Calculated properties

Crystal, Symmetry, System, Method, Remark, Result
ZrSn3S4Se4, P3m1, -1.2% biaxial strain in the (0001) plane, PBE+D3(BJ), doubtful: the gap is so narrow that the bands may be crossed or inverted, theoretical E_gap 0.04 eV
wurtzite CdSe, -, +1.6% (11-20) biaxial strain, PBE, -, energy relative to the unstrained structure 3.151 meV per atom; direction-averaged in-plane stress σ_ip (positive for tension) 1.065 GPa